DFT results

With r2SCAN+rVV10, we obtain for KLiY2Ge2S6 [P21/m, #11] a shear modulus of 19 GPa and a Young's modulus of 46 GPa.
Calculations on Lu6PtCl10 [P-1] with r2SCAN+rVV10 yield a formation energy of -2.18 eV/atom.
With r2SCAN+rVV10, we obtain for Cs2Rb3Na2Ag8V5O20 [I222, #23] a volume of 15.8 Å³/atom.
With DFT (PBEsol), we obtain for Ti3InGaB4 [Pmn21] a bulk modulus of 163 GPa.